Computed values

[r2SCAN+rVV10] bilayer of GaSe-type GaInS2 (S-In-Ga-S from the bottom) on PtSe2 in AbC AbbA stacking, site letters run upward, cations lowercase and anions uppercase, layers constrained to equal in-plane lattice constants (remark: not checked against measurements): computed E_gap = 1.54 eV
[rev-vdW-DF2] HCOO on CH2CHCHCH2/Ru(0001) at a precoverage of 2.0 CH2CHCHCH2/nm², periodic surface cell of 1.02 square nanometres: adsorbate net charge from Bader charge analysis = -0.65 e, ΔΦ (after minus before adsorption) = -0.14 eV, largest harmonic frequency of the adsorbed species = 2916 cm⁻¹
[DFT-r2SCAN] wurtzite gallium mononitride, defect pair of substitutional sulfur on the nitrogen site and substitutional manganese on the gallium site, most stable geometry for each charge state (remark: not checked against measurements): minimum principal component of the elastic dipole tensor for q = 0 (positive = expansive) = 16.8 eV, middle principal value of the elastic dipole tensor P_ij at q = 0 (positive = expands the crystal) = 19.1 eV, elastic dipole tensor, max. principal value (q = 0, > 0 for expansion) = 19.7 eV
[r2SCAN-D4//ωB97X-D3(BJ)] intermediate formed when MoH(O)2Br undergoes gas-phase ligand exchange with BH3 to yield MoH2(O)2 and BH2Br, singlet state, old and new bonds both present (remark: not checked against measurements): relative enthalpy at 298 K (vs. separated reactants) = -85.7 kJ mol⁻¹
[LAK on r2SCAN geometries] a-In–Ga–Zn–O with cation ratio In:Ga:Zn = 1:1:2, In atom (neighbours O at 2.14, 2.17, 2.18 and 2.18 Å; H at 2.38 Å; nearest metal Zn at 2.75 Å; 2.02 Å from the defect) with the most spin in its sphere at an O vacancy holding one H (charge 0; as H on metal; the missing O was bonded to 3 In and 1 Zn; nearest metals Zn at 1.9 Å, In at 2.0 Å, In at 2.3 Å, In at 2.6 Å and Zn at 3.7 Å) (remark: not checked against measurements; a learned potential made the glass; it may ionize in a larger cell; the isotropic part lacks core polarization; this form is never the stable one in HSE06): ¹¹⁵In isotropic hyperfine coupling constant = 5173 MHz, ¹¹⁵In hyperfine coupling tensor principal component (smallest in magnitude) = 5102 MHz, middle eigenvalue of the In-115 hyperfine matrix (ordered by magnitude) = 5108 MHz, ¹¹⁵In hyperfine coupling tensor principal component (largest in magnitude) = 5309 MHz
[DFT-HSE06] O vacancy in amorphous In2O3 (in cells of 150 atoms), site-averaged (remark: a learned potential made the glass; not checked against measurements; the RPA puts such levels lower in energy; only 11 of 24 sites gave a value; leaves out sites that trap nothing, so probably too deep for the whole film; some of its traps are shallow in r2SCAN, and may ionise in a larger cell): E_CBM − E(+2/0) with both charge states at the same site = -0.76 eV
[r2SCAN-D4//ωB97X-D3(BJ)] gas-phase dissociation NbF5(NMe3) → NbF4(NMe3) + F (remark: not checked against measurements): BDE(0 K) = 5.63 eV
[r2SCAN+rVV10] (101)-oriented alpha-cristobalite SiO2 with 4.9 Q3 Si-OH surface sites per nm², loss peak (mostly the O-H stretch of weakly hydrogen-bonded OH bonded to Si; the 3rd highest in wavenumber of 3 such) in the infrared difference spectrum (after less before, reacting groups only, field normal to the surface, 20 cm-1 line width) of the step O-MoOCl3* + H2O → O-MoOCl2(OH)* + HCl (earlier: MoOCl4 binds at O-H and loses Cl as HCl), slab model with a cell area of 1.6 nm² (remark: not checked against measurements; the product may have lower forms): magnitude of the negative IR difference peak per cell, as the intensity of one line of equal height = 14 km/mol
[ωB97M-V//ωB97X-D3(BJ)] the reactant complex of the gas-phase abstraction Sb(N(CH3)2)3 + NH2 → Sb(CH3NCH2)(N(CH3)2)2 + NH3, doublet (remark: not checked against measurements): relative enthalpy at 298 K (vs. separated reactants) = -75.4 kJ mol⁻¹
[HSE06 on r2SCAN geometries] amorphous In-Ga oxide (In:Ga = 1:2), O atom (neighbours Ga at 1.87 Å (which has 4 O), In at 2.11 Å (5 O), In at 2.19 Å (6 O); 2.53 Å from the defect) at an O vacancy (charge +2; the missing O was bonded to 3 Ga; nearest metals Ga at 1.9 Å, Ga at 2.2 Å, Ga at 2.6 Å, In at 2.8 Å and Ga at 3.1 Å) (remark: such values missed their lab check; a learned potential made the glass; includes a lasting rearrangement of the glass): ¹⁷O NMR quadrupolar coupling parameter C_Q = 4.65 MHz, electric field gradient asymmetry parameter = 0.14
[r2SCAN ΔSCF on HSE06 geometries] amorphous SiO2 film on amorphous InGaZnO4, Ga atom (bonded to 4 O at 1.81 to 2.05 Å and 1 Cl at 2.39 Å; bonded to the added Cl; 2.4 Å into the amorphous InGaZnO4 from the interface) at an O vacancy with added Cl (charge +1; 3.3 Å into the amorphous InGaZnO4 from the interface) in a stack (remark: atoms' shifts narrowly missed their lab check; one small model of the interface; includes a wider rearrangement of the stack): Ga 2p binding energy shift with respect to the same atom without the defect = 0.58 eV
[CCSD(T)//ωB97X-D3(BJ)] the gas-phase ion-pair formation e⁻ + AlCl2(OSiMe3) → AlCl2⁻ + OSiMe3⁺ (rearranged) + e⁻ (remark: not checked against measurements): reaction threshold energy from thermochemistry at 0 K = 9.49 eV
[HSE06 ΔSCF on r2SCAN+rVV10 geometries] Si(100)-(2×1), with one OH and one H on each dimer, and every OH on the same side of the row, C atom (in a molecule with no bond to the surface; bonded to H, O and C) of intact adsorbed benzaldehyde, coverage 0.85 per nm² (remark: not checked against measurements; the surface is metastable, as it has a lower form; at best metastable, as a reacted form is lower; less sure, as electrons probably drifted into a level that the hole pulls down; a charge-transfer final state, so the main line may lie higher): core-level C 1s binding-energy shift (relative to C bonded to H, O and C in gaseous benzaldehyde) = -1.56 eV
[DFT-r2SCAN] a-In–Ga–Zn–O with cation ratio In:Ga:Zn = 3:2:1, O atom (bonded to 3 In and 1 Ga; 2.40 Å from the defect) at an O vacancy (charge +2; the missing O was bonded to 2 In, 1 Ga and 1 Zn; nearest metals In at 2.3 Å, In at 2.3 Å, Ga at 2.3 Å, Zn at 2.4 Å and Ga at 3.6 Å) (remark: not checked against measurements; a learned potential made the glass; includes a lasting rearrangement of the glass; without the cell's charged background, about 0.2 eV higher per unit of positive charge; with the core hole its sign may differ): initial-state chemical shift of the O 1s binding energy from its mean in the defect-free film = 0.56 eV, initial-state oxygen 1s core-electron binding energy minus that of the same atom without the defect = 0.26 eV
[PBEsol on r2SCAN+rVV10 geometries] perovskite SrZrO3 with 6 Hf for Zr in 8 formula units, one quasi-random cell, stress-free, space group P21/m, pseudocubic axes a ≤ b ≤ c (remark: not checked against measurements): average Born effective charge of Sr along the a axis = 2.47 e, ⟨Z*_bb⟩ of Sr = 2.53 e, mean cc component of the Born effective charge tensor of Sr = 2.52 e, average Born effective charge of Hf along the a axis = 5.72 e, ⟨Z*_bb⟩ of Hf = 5.78 e, mean cc component of the Born effective charge tensor of Hf = 5.75 e
[r2SCAN ΔSCF on r2SCAN+rVV10 geometries] bare (111)-oriented iridium surface, C atom (in C2H4; bonded to 2 H and C, and to Ir of the surface; one of 2 alike) of the adsorbed product of the step Et* → CH2=CH2* + H* (earlier: Et is adsorbed alone), adsorbed at a surface density of 0.98 × 10¹⁴ per cm² (remark: the product may have lower forms): C 1s core-level binding energy (CLBE, Fermi-level reference, aligned to one measured peak) = 282.95 eV
[ωB97M-V//ωB97X-D3(BJ)] the gas-phase dissociative ionization e⁻ + MnCp(CO)(CNMe) → MnCp(CO)⁺ + CNMe + 2 e⁻, CNMe: methyl isocyanide (remark: not checked against measurements; a ground state's spin is unsure): reaction threshold energy from thermochemistry at 0 K = 7.14 eV
[DFT-HSE06] m-hafnium dioxide, defect pair of hydrogen at an interstitial site and substitutional calcium on the hafnium site, spin-1/2 center with charge 0 and roughly C1 symmetry (remark: this charge is never the stable one): integrated spin density summed over all Ca sites = 0.01 electrons, integrated spin density summed over all H sites = 0.00 electrons, integrated spin density summed over all Hf sites = -0.03 electrons, integrated spin density summed over all O sites = 1.03 electrons
[r2SCAN with HSE06 band edges] α-quartz germanium oxide, substitutional lithium on the germanium site (remark: not converged with the cell's size; the host's gap may be too narrow; the carriers probably lie mostly on the host's atoms): (2+/3+) level relative to the valence band maximum = 1.71 eV, (2+/3+) level's depth below the conduction band minimum = 3.77 eV
[DFT-r2SCAN] beta-trisilicon tetranitride, defect pair of hydrogen at an interstitial site and a silicon vacancy, total magnetization (μB): 0 for q = -1, 1 for q = -2, metastable minimum for q = -2 (remark: one charge is never the lowest (negative U); one vibration describes it poorly; from an extrapolated curve; such values missed their lab check): S_HR in charge state -1, from the geometry of charge state -2 = 18
[LAK on r2SCAN geometries] amorphous In-Ga-Zn oxide (In:Ga:Zn = 1:3:6), O atom (of a hydroxyl; neighbours Zn at 1.90 Å (which has 4 O), Zn at 2.21 Å (5 O), In at 2.30 Å (6 O); H at 0.997 Å; 1.0 Å from the defect) at interstitial H (charge -1; as a hydroxyl; nearest metals Zn at 2.3 Å, Zn at 2.4 Å, Ga at 2.6 Å, Zn at 2.6 Å and In at 3.0 Å) (remark: such values missed their lab check; a learned potential made the glass; metals trap two of the electrons, and in HSE06 such forms are almost never as stable as charge +1; includes a lasting rearrangement of the glass; the sign means little, as η is near 1): ¹⁷O NMR quadrupolar coupling parameter C_Q = -4.16 MHz, electric field gradient asymmetry parameter = 0.83
[DD-r2SCAN] zinc-blende indium monophosphide (space group F-43m), substitutional copper on the indium site, net magnetization 1 μB (q = -1), 0 μB (q = -2): mass-weighted displacement ΔQ between charge states -1 and -2 = 2.10 amu^½ Å, largest shift in atomic position between the relaxed -1 and -2 charge states = 0.07 Å
[RPBE//rev-vdW-DF2] TaF5 adsorbed on Si-terminated TaSi2(10-12) precovered with 13.8 H per nm², periodic surface cell of 1.53 square nanometres (remark: the same calculation in rev-vdW-DF2 missed its lab check on clean surfaces; it binds differently on the clean surface): ΔE_ads relative to the clean surface (positive = weaker adsorption) = -0.06 eV
[DFT-PBEsol] amorphous InGaZnO4 with a surface OH density of 6.9 nm⁻², band of the rock of CH3 bonded to Sn (the lower in wavenumber of 2 such; 2 modes per cell) at the reacting site after the step O-SnMe3* + H2O → O-SnMe2(OH)* + CH4 (earlier: SnMe4 binds at O-H and loses Me as CH4), slab model with a cell area of 1.2 nm² (remark: such values missed their lab check in r2SCAN+rVV10; one small patch, and a learned potential made the glass; another conformer than in r2SCAN+rVV10; the product may have lower forms): intensity-weighted average harmonic wavenumber = 721 cm⁻¹